Calculated properties

ScSe2, (001) slab, roughly 10 Å in thickness, outermost Se sites occupied by Te by HSEsol => calculated electronic band gap 1.1 eV